Calculated properties

| Crystal | Symmetry | System | Functional | Result |
|---|---|---|---|---|
| Br3KSr | Cmcm | - | HISS+SOC | computed lowest direct band-gap energy E_dir 5.902 eV; hole conductivity effective mass (directional harmonic mean) 1.200 mₑ |
| Mg2CdZnSe4 | Cm | (010) surface, 10.4 Å film | HISS | computed lowest direct band-gap energy E_dir 3.462 eV |
| (0 1 0) Al3AsInP3 surface | Cm | 7.9 Å film | HSE | computed lowest direct band-gap energy E_dir 2.295 eV |
| (1 0 0) GaI5Na4 surface | C2/m | 6.6 Å film | SCAN | computed lowest direct band-gap energy E_dir 3.056 eV |
| (1 0 0) InO3Rh perovskite surface | - | 8.1 Å film | HISS | computed lowest direct band-gap energy E_dir 2.724 eV |
| CaMgSb2 | - | (100) surface slab, about 9 Å thick ({100} on the underlying tetragonal axes), with Cd for the outermost Mg | HSE | computed lowest direct band-gap energy E_dir 0.519 eV |
| MgBe2S3 | Cc | - | evGW0@PBEsol | computed lowest direct band-gap energy E_dir 4.691 eV |
| (1 1 0) CsHSe surface | P2_1/m | 10.8 Å film | LDA | computed lowest direct band-gap energy E_dir 2.436 eV |
| (0 1 0) CaK2S4Sn2 surface | C2/m | 6.0 Å film | HSE | computed lowest direct band-gap energy E_dir 2.629 eV |
| InSe2 | C2/m | - | HSE06+D3 | computed lowest direct band-gap energy E_dir 1.376 eV |
| (11-20) CaAl2Si2-type As2BaMg2 surface | - | 6.7 Å film | HSE | computed lowest direct band-gap energy E_dir 1.572 eV |
| PbCN2 | Pnma | sheet, 1 layer | HSE | computed lowest direct band-gap energy E_dir 3.231 eV |
| (1 1 0) H6IrK2Na surface | Fm-3m | 5.7 Å film | HSE | computed lowest direct band-gap energy E_dir 3.204 eV |
| PtS2 | R-3m | sheet, 1 layer | LDA (VWN) | computed lowest direct band-gap energy E_dir 1.889 eV |
| Al2BP3 | - | (100) surface slab, about 7 Å thick (on the ordered crystal's own axes), with N for the outermost P | GGA-PBEsol | computed lowest direct band-gap energy E_dir 0.823 eV |
| Ga3N2P | C2 | - | HSE | computed lowest direct band-gap energy E_dir 1.961 eV |